MS0 run on Zr4NiCu [P4/mcc], (101) slab, 8.0 Å film finished: density of states within about 0.2 eV of the Fermi energy = 1.209 states/eV per atom
MS-PBEl run on TiPt8 [I4/mmm], Li on the Pt site (Li(Pt)) (next to 11 Pt and 1 Ti), 12.5% Li finished: density of states within about 0.4 eV of the Fermi energy = 0.703 states/eV per atom
r2SCANh run on Ba4PbSn3O12 [Im-3m], Ge substituting for Sn, 1 in 6 finished: calculated highest occupied to lowest unoccupied eigenvalue gap = 1.171 eV
PBEsol+SOC run on Al2S2Se [I41md], neutral missing Al atom (v(Al)), 40-atom cell finished: M_tot per cell = 1 μ_B, largest local magnetic moment (spin contribution) = 0.276 μ_B, largest absolute orbital contribution to an atom's magnetic moment = 0.001 μ_B
r²SCAN run on TiCoNi2Al4 [P4/mmm], Nb on the Ti site (Nb(Ti)), 1 in 4 finished: ΔE_sub = 0.4 eV
SevenNet-l3i5 (machine-learned potential) run on MgBeCdSe3 [Cc] finished: cell volume per atom = 24 Å³/atom
GGA-PBEsol run on Hf5MnSb2 [I4/mcm], (101) slab, 9.8 Å film finished: magnetization M = 0.1 μ_B/atom
HSE run on ZrRh3Ge2 [P63/mmc], (10-10) slab, 11.0 Å film finished: calculated electronic band gap = 0.0 eV
LDA run on Zr4SeS7 [R3m] (remark: doubtful: the gap is so narrow that the bands may be inverted) finished: electron band mass = 0.24 m0
HISS run on TaMo2CN2 [P-6m2], (11-20) surface, 5.8 Å film finished: calculated electronic band gap = 0.0 eV
AM05 run on PbCdSTe [R3m], (11-20) slab, 6.3 Å film finished: electron affinity = 3.0 eV
r2SCAN+D3(BJ) run on ZrTi4Se10 [P-3m1], neutral missing Ti atom (v(Ti)) (site 1 of 2), 45-atom cell, from the pure elements finished: E_f = 6.8 eV
MACE-MPA-0+D3(BJ) (machine-learned potential) run on KLiCu2Cl4 [I222] finished: Voigt–Reuss–Hill shear modulus = 8.88 GPa, isotropic Young's modulus in the Voigt–Reuss–Hill (VRH) scheme = 22.52 GPa, Poisson's ratio ν_H in the Hill approximation = 0.269, polycrystalline longitudinal elastic wave velocity v_l = 3.150 km s⁻¹, transverse sound velocity v_t of the polycrystalline aggregate = 1.772 km s⁻¹, elastic Debye temperature θ_D = 206.0 K
LDA run on Hf2Si [I4/mcm], Pt on the Hf site (Pt(Hf)), 1 in 16 finished: density of states within about 0.4 eV of the Fermi energy = 0.573 states/eV per atom
mBEEF run on kesterite-type Cu2ZnSnS4, Si on the Sn site (Si(Sn)), 1 in 5 (remark: doubtful: the result may have an error that comes from the set-up or the analysis) finished: calculated width of the largest electronic gap close to E_F = 0.717 eV
r²SCAN run on TlFeS2 [C2/m], (100) slab, 15.1 Å film (remark: not the ground state; doubtful) finished: calculated electronic band gap = 0.0 eV
BEEF-vdW run on Co3PdNi2 [P-6m2], neutral missing Co atom (v(Co)) (next to 6 Co, 3 Ni and 3 Pd), 54-atom cell, from the pure elements (remark: doubtful: it includes the strain energy of another functional's geometry) finished: E_f = 1.3 eV
PET-OMAD-S (machine-learned potential) run on Cu4AuSn [C2] finished: transverse sound velocity v_t of the polycrystalline aggregate = 1.696 km s⁻¹, elastic Debye temperature θ_D = 236.9 K
r²SCAN run on anti-CdI2-type Ti2O, Au on the Ti site (Au(Ti)), 5.56% Au finished: density of states within about 0.4 eV of the Fermi energy = 0.446 states/eV per atom
rev-vdW-DF2 run on GaAl5P3Sb3 [Pmm2], neutral Ga-on-P antisite defect (Ga(P)) (site 2 of 2), 24-atom cell finished: calculated highest occupied to lowest unoccupied eigenvalue gap = 0.000 eV
r²SCAN run on Mg2RhAu [P4/mmm], Zn on the Au site (Zn(Au)), 1 in 8 finished: unit-cell edge length a = 3.237 Å, unit-cell parameter c = 6.072 Å, mean dopant-site bond length (CN = 14) = 2.954 Å, relative change in mean atomic volume = -0.111 %
HSE run on YNi2Al2 [I4/mmm], (100) slab, 3.9 Å film finished: E_vac − E_F = 4.0 eV
PET-OMat-S (machine-learned potential) run on Ba2HgAsBi [Cmc21] finished: cell volume per atom = 37 Å³/atom
HSE run on MgCd2SSe2 [Imm2], (100) slab, 12.6 Å film finished: surface energy σ = 0.4 J m-2